DFT results

With LDA, we obtain for Na₂Au₂TeSe (P4mm) (remark: without LO-TO splitting) a highest optical phonon frequency at Γ of 181 1/cm.

With PBEsol, we obtain for ordered Sc₀.₅In₀.₅N (Imma) an E_form of -0.90 eV/atom.

With PBE, we obtain for the manganese aluminum germanide Mn₄Al₁₃Ge₄ (F4̄3m) an E_form of -0.14 eV/atom.

With LDA, we obtain for the cobalt selenide CoSe (P6₃/mmc) (uniaxial strain ε = -1.2% along [0001]) (remark: doubtful) a mean Fermi speed of 3.351 10⁵ m/s.

With PBE+rVV10L, we obtain for Cu2GaAlTe4 (I-4) (remark: doubtful: it includes the strain energy of another functional's geometry) an E_form of -0.27 eV/atom.

Calculations on YTaSe₂Te₂ (P6̄m2) (cell parameters taken from YVSe₂Te₂) with PBE+D3(BJ) yield a calculated band-gap energy of 0.00 eV.

With LDA, we obtain for Ge9C (Cm) a calculated band-gap energy of 0.00 eV.

Calculations on TiSiC₂ (P3m1) with GW (G0W0@PBE) yield a calculated minimum direct band gap of 1.690 eV.

With RPBE, we obtain for the lanthanum silver zinc antimonide La₂AgZnSb₄ (P4̄m2) ((001)-plane biaxial strain: -3%, cell clamped out of plane) a calculated band-gap energy of 0.00 eV.

With r2SCAN, we obtain for the manganese antimonide Mn₂Sb (P4/nmm) (non-spin-polarized) a density of states within about 0.2 eV of the Fermi energy of 1.224 states/eV per atom.

With PET-MAD-S 1.6+D3(BJ) (machine-learned potential), we obtain for the potassium silver telluride KAgTe (P4/nmm) (uniaxial strain ε = +0.5% along [100]) an average volume per atom of 29.4 Å³/atom.

Calculations on the scandium bismuth gallium oxide ScBi₂GaO₆ (R3) (uniaxial strain ε = -1% along [0001]) with B3LYP yield a calculated band-gap energy of 4.65 eV.

Calculations on Ni3Cu3Sn2 (Pm) with PET-OMat-S (machine-learned potential) yield an E_form of -0.10 eV/atom.

Calculations on Cs4CoGe2O7 (P-1) with r2SCAN yield a highest spin magnetic moment among all atomic sites of 2.630 μ_B.

With PBEsol, we obtain for GeSi₂O₆ (C222) a me* of 0.54 m_0.

Calculations on the strontium copper oxide SrCuO₂ (Cmcm) ((001) in-plane biaxial strain of -0.5%) with PET-OMAD-S (machine-learned potential) yield an average volume per atom of 13.9 Å³/atom.

With PBE, we obtain for TaRu₂Al intermetallic (P4/mmm) (under +0.75% shear between [100] and [001]) a calculated band-gap energy of 0.00 eV.

With PBE, we obtain for ZrAl₂Sn intermetallic (Pmm2) (uniaxial strain ε = +1% along [100]) a density of states within about 0.2 eV of the Fermi energy of 0.424 states/eV per atom, a strain energy of 0.834 meV/atom and a σ (uniaxial, tension positive) of 1.243 GPa.

Calculations on the yttrium gallium aluminum nitride YGaAl₄N₆ (Cm) ((100) in-plane biaxial strain of +1.5%) with PBEsol yield a largest Ga–ligand distance in the first coordination shell of 2.021 angstrom and a (100) out-of-plane strain of -1.267 %.

With LDA, we obtain for MnRh₃B₂C₂ (P6̄m2) (uniaxial strain ε = +1.2% along [0001]) an average lateral strain of -0.506 %.

Calculations on 2H-WSe₂ ((0001) in-plane biaxial strain of +3.6%) with PET-OMat-S+D3(BJ) (machine-learned potential) yield a wavenumber of the lowest-lying optical phonon at the Brillouin zone centre (negative if imaginary) of 20.40 1/cm.

With PET-MAD-S 1.6 (machine-learned potential), we obtain for B₃AlP₃Sb (Amm2) a Debye temperature from elastic constants of 605.9 K.

Calculations on the strontium zirconium tin oxide Sr₂ZrSnO₆ (P4/m) with PW91 yield a hole effective mass (harmonic mean over directions) of 1.152 m_0.

Calculations on the lithium tantalum vanadium oxide Li₂TaVO₆ (R3̄) with PBEsol yield a calculated band-gap energy of 1.48 eV.